At the r2SCAN+rVV10 level, hexagonal LiH (P6_3/mmc, hexagonal) shows a pressure coefficient of the mean refractive index of 8.50 10⁻³ per GPa, a stress-optical constant C_max of 19.7 per TPa, a highest AO figure of merit for longitudinal acoustic waves of 5.85 10⁻¹⁵ s³/kg and a maximum Brillouin figure of merit n⁷p²/(ρv) of 765.9 10⁻⁹ m² s/kg.

At the r2SCAN meta-GGA level, RbAuH2 (R-3m) shows an atomic volume of 25 A^3/atom.

At the r2SCAN, harmonic level, RbCdP (P63/mmc) shows a r2SCAN frequency of the lowest optical mode at Γ (negative values denote imaginary frequencies) of 46 cm^-1, a highest Γ-point phonon frequency without LO-TO splitting (r2SCAN) of 267 cm^-1, a lowest r2SCAN vibrational frequency among modes that double the unit cell (negative for an imaginary mode) of 28 cm^-1, a wavenumber of the largest imaginary mode at the r²SCAN level (written as negative, 0 if absent) of 0 cm^-1, a largest phonon wavenumber at the r2SCAN level of 323 cm^-1 and an average phonon frequency (r2SCAN) of 129 cm^-1.

At the the Bethe-Salpeter equation (on r2SCAN's bands) level, Cd(OH)2 (Cmc21) shows a BSE-calculated electron–hole binding energy of the lowest-lying spin-singlet exciton of 0.410 eV and a singlet–triplet exchange splitting of the lowest exciton of 41.1 meV.

In experiments on As4O6 (Fd-3m), the refractive index is 1.755 (cubic (arsenolite), single crystal, at 589 nm). In experiments on As4O6 (claudetite, P21/c), the size of the birefringence is 0.14 (greatest minus least index). According to r2SCAN, of the electrons alone, at long wavelengths, cubic As4O6 has a refraction index of 1.716 and a birefringence of 0.000.

At the time-dependent LDA level, tetragonal BaMgS4 (P4/nbm, tetragonal) shows a main EELS peak energy (TDDFT) of 22.4 eV.

According to r2SCAN+rVV10, tetragonal KTlTe2 (I4/mcm, tetragonal) has a calculated density of 6.04 g cm⁻³, an energy relative to competing phases of 6 meV atom⁻¹ and a cohesive energy of 2.73 eV/atom.

At the r2SCAN meta-GGA level, cubic ReSeS (F-43m, cubic) shows a calculated density of 8.66 g cm⁻³, an energy relative to competing phases of 7 meV atom⁻¹ and a cohesive energy of 4.91 eV/atom.